Simulation summary

At the transition-state theory on HSE06-D3(BJ)//r2SCAN+rVV10 (no better than guessing on published processes) level, the initial uptake of tricarbonyl(trimethylenemethane)ruthenium after the inhibitor (dimethylamino)trimethylsilane (100 Pa; a layer with a one-molecule gap in each cell wherever it stays) on Si0.5Ge0.5(100)-(2×1), with one H on each dimer atom versus amorphous SiO2 with 4.1 OH per nm² (precursor at 10 Pa) (remark: r2SCAN+rVV10 missed its lab check on sticking probabilities; first steps on ideal surfaces, not a film's selectivity; one patch of a glass that a learned potential made; the limits are for a further step that takes 1 s or no time; the reference surface relaxed to a lower form; the slab has a lower form; this approach missed its lab check on selectivity; uptake on H-terminated SiGe is rough; uptake on SiO2 is rough) shows a lower limit of [log10 R_uptake(H-terminated SiGe) − log10 R_uptake(SiO2)] at 250 °C of 2.3 and an upper bound of the log10 uptake rate on hydrogen-terminated SiGe relative to SiO2 at 250 °C of 3.8.